{"formula": "Pb12Ti11RuO35F", "sg": "Fmm2, orthorhombic", "xc": "r²SCAN", "volume per atom [Å³/atom]": 13}
{"formula": "CaTe2O5", "sg": "P42/nbc, tetragonal", "xc": "HSE", "theoretical electronic band gap [eV]": 4.4}
{"formula": "LiMg3AlTe5", "sg": "C222", "xc": "r²SCAN", "formation enthalpy [eV per atom]": -1.0}
{"formula": "Nd4Si2O7Te2S", "sg": "I41/amd, tetragonal", "case": "face: (0 0 1)", "xc": "r²SCAN", "proportion of the equilibrium crystal habit covered by {001} faces [%]": 6}
{"formula": "CuBe4BTe6", "sg": "C222, orthorhombic", "xc": "HSE06 with spin-orbit coupling", "theoretical electronic band gap [eV]": 1.8}
{"formula": "TaVB3", "sg": "Cmcm", "xc": "r²SCAN", "formation enthalpy [eV per atom]": -0.8}
{"formula": "MgRe2N4", "sg": "Pnnm, orthorhombic", "xc": "r2SCAN+rVV10", "net magnetic moment μ [μB/atom]": 0.0}
{"formula": "Li6Pb2O7", "sg": "P-1", "case": "O vacancy", "xc": "r2SCAN, against HSE06's band edges", "oxygen-vacancy donor ionization energy (EC − ED) [eV]": 1.01, "depth of the defect's deepest level from the nearer band edge [eV]": 1.01}
{"formula": "Mg4TeS3", "sg": "Pmn21", "xc": "r²SCAN", "crystallographic density Dx [g/cm^3]": 2.66, "E_hull (compound itself excluded from the hull) [meV/atom]": 39, "cohesive energy per atom [eV per atom]": 3.73}
{"formula": "ZnAlIO6", "sg": "P-31c, trigonal", "xc": "HSE", "theoretical direct band gap [eV]": 4.23, "theoretical electronic band gap Eg with SOC included [eV]": 4.05}
{"formula": "NaFeAs2O7", "sg": "P21/c, monoclinic", "xc": "r2SCAN+U", "bulk modulus K [GPa]": 67}
{"formula": "Sr3GeSi2O9", "sg": "C2/c, monoclinic", "xc": "r2SCAN+rVV10", "crystallographic density Dx [g/cm^3]": 3.94, "E_hull (compound itself excluded from the hull) [meV/atom]": 9, "cohesive energy per atom [eV per atom]": 6.07}
{"formula": "Ta2Si", "sg": "I4/mcm", "case": "(332) surface", "xc": "r²SCAN", "surface formation energy [J m-2]": 2.8}
{"formula": "Mg12Zn3GaSe16", "sg": "R3m, rhombohedral", "case": "(01-11) face", "xc": "r²SCAN", "surface formation energy [J m-2]": 0.6}
{"formula": "CaGeO3", "sg": "R-3", "case": "(0001) surface", "xc": "r²SCAN", "surface formation energy [J m-2]": 0.9}
{"formula": "Ti3BN", "sg": "Pnma, orthorhombic", "case": "(301) face", "xc": "r²SCAN", "surface formation energy [J m-2]": 2.6}